Formula & Case & Theory & Transition-state Bader charge of the reacting Nb atom [e] & Transition-state Bader charge of the reacting C atom [e] & Transition-state Bader charge of the reacting F atom [e] \\
\hline
clean (110) surface of niobium & etch step CF4(g) → CF (on 3 Nb) + 3 F (each on 3 Nb) (CF4 breaking its C-F bond), lateral cell area of 1.23 nm² & r2SCAN+rVV10 & 0.02 & 2.38 & -0.70 \\